DFT results

[MACE-MPA-0 (machine-learned potential)] Cu11In9 (space group P2/m), Cd incorporated on the In sublattice (Cd_In) (site 1 of 5), 1 in every 18 substituted: ΔE_sub = -0.1 eV